Computed values

Ra2La4CuPtO10 (Cmmm) was studied in HSE06, where its maximum absolute local magnetic moment on Cu (atomic-sphere integration) equals 0.68 μB.
monoclinic Na2CaIrO4 (P2/m) was studied in HSE06, where its maximum absolute local magnetic moment on Ir (atomic-sphere integration) equals 0.51 μB.
A-site-ordered perovskite LaMn3Cr4O12 was studied in HSE06, where its maximum absolute local magnetic moment on Mn (atomic-sphere integration) equals 3.37 μB and its maximum absolute local magnetic moment on Cr (atomic-sphere integration) equals 2.41 μB.
Within HSE06, tetragonal CsTi2OTe2 (P4/mmm) is found to have a maximum absolute local magnetic moment on Ti (atomic-sphere integration) of 0.84 μB.
Within HSE06, rhombohedral Rb2Zn3BeF12 (R-3m) is found to have a maximum absolute local magnetic moment on Zn (atomic-sphere integration) of 0.20 μB and a maximum absolute local magnetic moment on F (atomic-sphere integration) of 0.15 μB.
Within HSE06, tetragonal CuMoSbO6 (P4_2nm) is found to have a maximum absolute local magnetic moment on Cu (atomic-sphere integration) of 0.77 μB and a maximum absolute local magnetic moment on Mo (atomic-sphere integration) of 0.51 μB.
Within HSE06, rhombohedral PaSiBr (R-3m) is found to have a maximum absolute local magnetic moment on Pa (atomic-sphere integration) of 0.84 μB.
Within HSE06, tetragonal Na4SbO5 (I4) is found to have a maximum absolute local magnetic moment on O (atomic-sphere integration) of 0.24 μB.
monoclinic C2H6FeO6 (P2_1/c) was studied in HSE06, where its maximum absolute local magnetic moment on Fe (atomic-sphere integration) equals 3.49 μB.
tetragonal SrCrO3 (P4/mbm) was studied in HSE06, where its maximum absolute local magnetic moment on Cr (atomic-sphere integration) equals 1.64 μB. In experiments on SrCrO3 (tetragonal perovskite, P4/mmm), the ordered moment is 0.8 μB (for Cr, minority tetragonal phase).
Within HSE06, In2CrF6 (P-1) is found to have a maximum absolute local magnetic moment on Cr (atomic-sphere integration) of 3.09 μB.
cubic Rb2NiPdCl6 (Fm-3m) was studied in HSE06, where its maximum absolute local magnetic moment on Ni (atomic-sphere integration) equals 1.59 μB and its maximum absolute local magnetic moment on Pd (atomic-sphere integration) equals 1.23 μB.
Within HSE06, Sr4CaYCu4Co2O14 (C2/m) is found to have a maximum absolute local magnetic moment on Co (atomic-sphere integration) of 2.84 μB, a maximum absolute local magnetic moment on Cu (atomic-sphere integration) of 0.64 μB and a maximum absolute local magnetic moment on O (atomic-sphere integration) of 0.32 μB.
monoclinic ordered AgBr1.5Cl0.5 (Pm) was studied in HSE06, where its maximum absolute local magnetic moment on Ag (atomic-sphere integration) equals 0.35 μB, its maximum absolute local magnetic moment on Br (atomic-sphere integration) equals 0.29 μB and its maximum absolute local magnetic moment on Cl (atomic-sphere integration) equals 0.21 μB.
orthorhombic Ba2MnO4 (Pnma) was studied in HSE06, where its maximum absolute local magnetic moment on Mn (atomic-sphere integration) equals 2.32 μB.
Within HSE06, SrTi4O8 (P-1) is found to have a maximum absolute local magnetic moment on Ti (atomic-sphere integration) of 0.65 μB.